* (20-21) hexagonal Pd3NaGe2 surface in No. 191: r²SCAN surface energy 0.93 J/m²
* tetragonal CdBeGe2As4 in No. 82: r²SCAN lattice thermal conductivity along a at 300 K by the Boltzmann equation in r2SCAN 15.13 W/(m K), lattice thermal conductivity along b at 300 K by the Boltzmann equation in r2SCAN 15.13 W/(m K), lattice thermal conductivity along c at 300 K by the Boltzmann equation in r2SCAN 12.00 W/(m K), free path beyond which half of the heat is carried at 300 K by the Boltzmann equation in r2SCAN 281.8 nm, mean lattice thermal conductivity with one isotope of each element at 300 K by the Boltzmann equation in r2SCAN 14.62 W/(m K), share of the heat-carrying phonons' scattering that is by four-phonon collisions at 300 K by the Boltzmann equation in r2SCAN 10.5 %
* hexagonal CoLaGe in No. 189: r²SCAN (remark: the magnetic order is undecided) largest atomic moment 1.85 μB, magnetisation 0.00 T, size of the spin polarisation at Fermi level 0.00 %, lead of parallel spins over the best other order -55 meV per magnetic atom
* Au2InAlTe4 in I222, temperature: 600, bands: hse06, carriers: holes, doping: 19: strained cells' levels (r2SCAN, without spin-orbit coupling) holes' deformation potential 2.2 eV